| formula | symmetry | theory | absorption cross section per unit volume of a small sphere in water from 400 to 700 nm [μm²/μm³] | absorption cross section per unit volume of a small sphere in water from 700 to 1350 nm [μm²/μm³] |
|---|---|---|---|---|
| rhombohedral Ni2PdSi4 | R-3m, #166 | r²SCAN | 15 | 5.7 |
| rhombohedral La2SbP | R-3m, #166 | r2SCAN+rVV10 | 11 | 5.5 |
| orthorhombic La2IrAgZn4 | Amm2, #38 | r²SCAN | 17 | 5.2 |
| La3Bi2Se | P-3m1 | r2SCAN+rVV10 | 11 | 5.7 |
| tetragonal RaLa2Mn2O7 | I4/mmm, #139 | r2SCAN+U | 9.4 | 16 |
| Mg2Ag2Ga | Cmc21 | r²SCAN | 12 | 2.5 |
| Y6Ge2TeS3 | C2/m | r²SCAN | 17 | 11 |
| monoclinic Y4Ni2AlGe4 | C2/m, #12 | r²SCAN | 13 | 4.9 |
| CuAgAl | P21/m | r²SCAN | 18 | 3.4 |
| tetragonal Pa2InSb3 | P-4m2, #115 | r2SCAN+rVV10 | 15 | 4.6 |
| monoclinic RhPd3B2 | C2/m, #12 | r²SCAN | 18 | 5.6 |
| tetragonal YTa2Ga2 | I4/mmm, #139 | r²SCAN | 14 | 8.3 |
| monoclinic La3Pd4Au2 | C2/m, #12 | r²SCAN | 15 | 7.6 |
| La2CoAu | Amm2 | r²SCAN | 20 | 5.3 |
| hexagonal CuIn | P6/mmm, #191 | r²SCAN | 12 | 3.3 |
| trigonal platinum monoboride | P-3m1, #164 | r²SCAN | 12 | 4.0 |
| Mg2NiAu | P4/mmm | r²SCAN | 15 | 3.8 |
| cubic Sc2Ru3Sn5 | I-43m, #217 | r²SCAN | 9.4 | 3.5 |
| rhombohedral Y2PdZn16 | R3m, #160 | r²SCAN | 13 | 4.6 |
| hcp elemental cadmium | - | r²SCAN | 5.2 | 3.2 |
| cubic Ti3IrN | Pm-3m, #221 | r²SCAN | 11 | 5.4 |
| tetragonal ZrTi2Nb | P4/mmm, #123 | r²SCAN | 15 | 4.5 |
| hexagonal Sc5MgZn3 | P63/mcm, #193 | r²SCAN | 20 | 7.9 |
| Nb4W3 | Cm | r²SCAN | 12 | 4.3 |
| monoclinic Sr2RhAg | P21/m, #11 | r²SCAN | 21 | 6.4 |
| hexagonal MnNiSi | P-62m, #189 | r²SCAN | 14 | 4.8 |
| tetragonal Ba2Pd3GaSn4 | P-4m2, #115 | r²SCAN | 27 | 5.7 |
| tetragonal W5Ge3 | I4/mcm, #140 | r²SCAN | 11 | 3.9 |
| orthorhombic NaBaAs2 | Pnma, #62 | r2SCAN+rVV10 | 10 | 5.9 |
| cubic Ca6Al2NF | Fm-3m, #225 | r²SCAN | 13 | 15 |
| monoclinic Sr2HfZrAs4 | P2/m, #10 | r²SCAN | 16 | 4.2 |
| cubic ScCoNiZn | F-43m, #216 | r²SCAN | 19 | 4.9 |